Simulation summary

K4CdP2 (R-3m, no. 166), temperature: 300
functional: Boltzmann equation in r²SCAN+rVV10
mean phonon thermal conductivity κ_ph at 300 K calculated using r2SCAN with van der Waals corrections: 1.51 W/(m·K)